When a Mg dopant on a Bi site (site 1 of 2) in rhombohedral barium bismuthate (R-3) (site fraction 1/6) is calculated with HSE06, the substitutional energy is -2.57 eV.

We ran HSE06 on Al substituting for Mn in MnTe2 (Cmcm) (1 in 8) (remark: doubtful: it includes the strain energy of another functional's geometry) and found that its substitutional energy is 0.38 eV.

When a Si dopant on an As site in In4NPAs2 (P-42m) (site fraction 1/8) is calculated with HSE06, the substitutional energy is 1.94 eV.

We ran optB86b-vdW on Au substituting for Ir (site 1 of 2) in Ti6Ir7Al16 (Fm-3m) (1 in 7) (remark: doubtful: it includes the strain energy of another functional's geometry) and found that its substitutional energy is 0.85 eV.

When a Co dopant on a Pd site in WPd12 (Im-3) (site fraction 1/24) is calculated with r²SCAN, the substitutional energy is 0.25 eV.

When a Sn dopant on an In site (site 5 of 5) in ordered In0.875Ga0.125Te (C2) (site fraction 1/14) is calculated with HSE06, the substitutional energy is 1.10 eV.

When an Ir dopant on a Ti site in LiNbO3-type zinc metatitanate (R3c) (site fraction 1/8) is calculated with MACE-MPA-0 (machine-learned potential), the substitutional energy is 7.65 eV.

We ran PBEsol on La substituting for Tb in TbB6 (Pm-3m) (1 in 4) and found that its substitutional energy is -0.80 eV.

We ran r²SCAN on a Si dopant on a N site (6-fold site) in LaTaN2O (Fmm2) (site fraction 1/16) and found that its substitutional energy is 6.49 eV.

We ran r²SCAN on Ag substituting for Cu in CuSn2S4 (I41/amd) (1 in 4) (remark: doubtful: it includes the strain energy of another functional's geometry) and found that its substitutional energy is 0.41 eV.

We ran SOGGA11 on a Zn dopant on a Pt site in Mg5YPt (Cmcm) (site fraction 1/6) (remark: doubtful: it includes the strain energy of another functional's geometry) and found that its substitutional energy is 2.28 eV.

When a Gd dopant on a La site (site 2 of 3) in La5NS4 (C2/m) (site fraction 1/15) is calculated with r²SCAN, the substitutional energy is 0.26 eV.

We ran rev-vdW-DF2 on a Mo dopant on a Ti site (site 2 of 2) in D024 TiPd3 (P63/mmc) (site fraction 1/12) (remark: doubtful: it includes the strain energy of another functional's geometry) and found that its substitutional energy is 3.11 eV.

We ran HSE06 on a Se dopant on a P site (next to 1 Al and 3 Ga) in Ga6AlP2As5 (Cm) (site fraction 1/6) (remark: doubtful: it includes the strain energy of another functional's geometry) and found that its substitutional energy is 0.99 eV.

We ran r2SCAN+D3(BJ) on As substituting for P (site 3 of 4) in Ga2Al3P4Sb (Imm2) (1 in 12) and found that its substitutional energy is 0.18 eV.

We ran r²SCAN on a Si dopant on an O site (next to 1 Zr) in Ruddlesden-Popper Ba2ZrO4 (I4/mmm) (site fraction 1/20) and found that its substitutional energy is 8.82 eV.

When Si substituting for O (next to 1 Ir) in Ba2IrO4 (I4/mmm) (1 in 20) is calculated with HSE06, the substitutional energy is 6.24 eV.

When a Cd dopant on a Hg site in ordered Hg0.25Zn0.75S (P-43m) (site fraction 1/4) is calculated with HSE06, the substitutional energy is -1.07 eV.

When a Si dopant on an Al site (next to 9 Al and 3 Cr) in γ2-Cr5Al8 (site fraction 1/16) is calculated with MACE-MPA-0 (machine-learned potential), the substitutional energy is -0.30 eV.

When a La dopant on a Ba site in BaEu2NiO5 (Immm) (site fraction 1/4) is calculated with PBEsol, the substitutional energy is -1.07 eV.

We ran PET-OMat-S (machine-learned potential) on a Sb dopant on an Ir site in IrCuAl2 (Cmme) (site fraction 1/8) and found that its substitutional energy is 5.31 eV.

We ran MACE-MPA-0 (machine-learned potential) on a C dopant on a N site in Mn3AuN (Pm-3m) (site fraction 1/8) (remark: not the ground state) and found that its substitutional energy is 0.76 eV.

We ran r2SCAN+D4 on a La dopant on a Ba site (10-fold site) in Ba4Al5 (P63/mmc) (site fraction 1/16) and found that its substitutional energy is 0.11 eV.

When a Bi dopant on a Hg site in AgHg2GaSe4 (I-42m) (site fraction 1/8) is calculated with PET-MAD-S 1.6 (machine-learned potential), the substitutional energy is 0.62 eV.

When a Re dopant on a Ti site in Heusler TiCu2Al (site fraction 1/8) is calculated with HSE06, the substitutional energy is 2.86 eV.

We ran LAK on a Ga dopant on a Ge site (site 5 of 5) in germanium carbide (GeC) (P3m1) (site fraction 1/15) (remark: doubtful: it includes the strain energy of another functional's geometry) and found that its substitutional energy is 0.86 eV.

When an Ag dopant on an Al site in 3R-copper aluminum oxide (site fraction 1/16) is calculated with PBEsol, the substitutional energy is 8.52 eV.

We ran TM on a Zr dopant on a Hf site in Hf4Co7Ge6 (Im-3m) (site fraction 1/8) (remark: doubtful: it includes the strain energy of another functional's geometry) and found that its substitutional energy is -0.07 eV.

We ran MACE-MPA-0 (machine-learned potential) on Au substituting for In in InN (F-43m) (1 in 27) and found that its substitutional energy is 3.58 eV.

We ran r2SCAN+rVV10 on a Ni dopant on an In site in monoclinic indium germanate (site fraction 1/6) and found that its substitutional energy is 3.41 eV.

When a Cu dopant on a Cr site in WCr4Ga (F-43m) (site fraction 1/16) is calculated with PBEsol, the substitutional energy is 1.12 eV.

We ran vdW-DF3-opt2 on a Se dopant on a Te site (8-fold site) in Y7Co2Te2 (Imm2) (site fraction 1/6) (remark: doubtful: it includes the strain energy of another functional's geometry) and found that its substitutional energy is -0.65 eV.